1. BaPdGe3 (I4mm): PBEsol formation energy from the elements -0.64 eV/atom
2. LaPtSn3 (I4mm): rev-vdW-DF2 D(E) averaged from about 0.2 eV below to about 0.2 eV above EF 0.315 states/eV per atom
3. CaLaPdAg (Amm2): HSEsol D(E) averaged from about 0.2 eV below to about 0.2 eV above EF 0.563 states/eV per atom, ⟨vF⟩ 4.575 10⁵ m/s
4. ErScO2 (R-3m): MS-B86bl calculated band gap Eg 0.00 eV
5. Ca4La2AlInO2 (I4/mmm): PBEsol cell volume per atom 23.2 A^3/atom
6. InGaO3 (Cmc21): LDA (remark: doubtful: it includes the strain energy of another functional's geometry) formation energy from the elements -1.97 eV/atom
7. NaAuF4 (I4/mcm): r2SCAN+D3(BJ) maximum phonon frequency at Γ (simulation cell) 584.0 cm-1
8. Sc4Au3In (R-3m), under 3 GPa pressure: LDA cell volume per atom 18.5 A^3/atom
9. Pb4SSe2Te (Cmmm): PET-OMat-S (machine-learned potential) frequency of the lowest Γ-point optical mode (negative values denote imaginary frequencies) 17.33 cm-1
10. TiWCN (I41md): PET-OMat-S (machine-learned potential) second-order elastic constant C44 93.76 GPa, νH 0.291, speed of sound (longitudinal, polycrystalline) 6.620 km s⁻¹, polycrystalline transverse sound velocity 3.594 km s⁻¹, Debye temperature derived from elastic moduli 550.2 K
11. Mg2Hg2S3Se (P3m1), with the lattice vectors of Mg2Cd2S3Se: GLLB-SC calculated band gap Eg 1.13 eV
12. Zr2PdH2 (I4/mmm): HSE06 calculated band gap Eg 0.00 eV